compound & space group & theory & shear modulus μ [GPa] & modulus of elasticity [GPa] \\
\hline
tetragonal AgO & - & DFT-r2SCAN & 23 & 63 \\
Bi2Se & P-3m1 & r2SCAN+rVV10 & 19 & 48 \\
AgCdInSe$_3$ & Cm & r2SCAN+rVV10 & 12 & 35 \\
CaY$_7$B$_{16}$ & P6/mmm & DFT-r2SCAN & 150 & 344 \\
Sr$_2$NiPdB$_2$N$_2$ & P-4m2 & DFT-PBEsol & 60 & 155 \\
Cs$_8$Mo$_3$O$_{12}$(AsO$_4$) & P2$_1$ & r2SCAN+U & 8 & 22 \\
Y$_2$Ni$_2$O$_7$ & Imma & DFT-r2SCAN & 115 & 291 \\
Bi$_6$MoO$_9$Cl$_6$ & Pc & r2SCAN+D4 & 28 & 70 \\